DFT results

Ti2NiPt2CuZn2 (P-4m2) by r²SCAN → resistivity times mean free path along worst axis 20.6 ×10⁻¹⁶ Ω m²
Mn5VO12 (manganese vanadium oxide) (C2/m, monoclinic) by r2SCAN+U+rVV10 → elastic constant (C11) 372 GPa, elastic constant (C12) 69.3 GPa, elastic constant (C13) 19.9 GPa, elastic constant (C22) 372 GPa, elastic constant (C23) 20.5 GPa, elastic constant (C33) 47.1 GPa
Ba2CuZnO2Se2 (P3m1) by r²SCAN → energy of formation -1.74 eV/atom
Cm3P2S (Immm, orthorhombic) by r²SCAN → net moment 0.00 μB per formula unit